## α-In<sub>2</sub>Se<sub>3</sub>-structured GaInSSe<sub>2</sub> monolayer ordered Se-Ga-S-In-Se from its bottom face, the polar form is the one with its fourfold metal below, in a form with sixfold metals and the middle anion centred (AbCaB), on the polar form's lattice
PBEsol results
remark: not checked against measurements
total energy referenced to the polar state: 599.26 meV per 5-atom cell

## monolayer of AlInSe<sub>3</sub> adopting the α-In<sub>2</sub>Se<sub>3</sub> structure, layer sequence Se–In–Se–Al–Se from top to bottom, the polar form is the one with its fourfold metal below, in the reversed form with its fourfold metal above, on the polar form's lattice
LDA results
remark: not checked against measurements
total energy referenced to the polar state: 19.50 meV per 5-atom cell
voltage of the top-side vacuum with respect to the bottom-side vacuum: 1.467 V

## an α-In2Se3-type monolayer of Ga2SSe2 (Se-Ga-S-Ga-Se from the bottom), in a form that is polar, but stacked as AbBaC, on its own relaxed lattice
LDA results
remark: not checked against measurements
total energy referenced to the polar state: 16.27 meV per 5-atom cell

## α-In<sub>2</sub>Se<sub>3</sub>-structured AlGaS<sub>2</sub>Se monolayer ordered S-Al-Se-Ga-S from its bottom face, the polar form is the one with its fourfold metal below, in a form with the polarity reversed, on its own relaxed lattice
LDA results
remark: not checked against measurements
total energy referenced to the polar state: -405.58 meV per 5-atom cell

## single-layer α-In<sub>2</sub>Se<sub>3</sub>-structured In<sub>2</sub>SeTe<sub>2</sub> with atomic planes Se/In/Te/In/Te from the bottom up, the polar form is the one with its fourfold metal below, lowest form kept from a search in a 1×1 cell, on the polar form's lattice, space group Cm
r²SCAN+rVV10 results
remark: not checked against measurements; rough, as the gap is nearly or fully closed; only roughly relaxed, and may have returned to the polar or another known form
total energy referenced to the polar state: 0.00 meV per 5-atom cell
magnitude of ΔV across it: 0.81 V
geometric thickness (between the outermost planes of atomic centers): 7.21 angstrom

## single layer of Ga<sub>2</sub>Te<sub>3</sub> adopting an α-In<sub>2</sub>Se<sub>3</sub>-type lattice, in a form with one fourfold metal, as in the polar form, but sheared, on its own relaxed lattice
r²SCAN+rVV10 results
remark: not checked against measurements; the gap closes away from the polar form, so it's sensitive to the k-mesh; the polar form is unstable
total energy referenced to the polar state: -3.85 meV per 5-atom cell

## an α-In2Se3-type monolayer of In2O3, in a form that is polar, but stacked as AbBaC, on the polar form's lattice
LDA results
remark: not checked against measurements
total energy referenced to the polar state: -0.83 meV per 5-atom cell

## single-layer α-In<sub>2</sub>Se<sub>3</sub>-structured Ga<sub>2</sub>SeTe<sub>2</sub> with atomic planes Se/Ga/Te/Ga/Te from the bottom up, the polar form is the one with its fourfold metal below, in the reversed form with its fourfold metal above, on the polar form's lattice
HSE06 on r²SCAN+rVV10 geometries results
remark: not checked against measurements; the polar form is unstable
total energy referenced to the polar state: 36.00 meV per 5-atom cell
voltage of the top-side vacuum with respect to the bottom-side vacuum: 1.382 V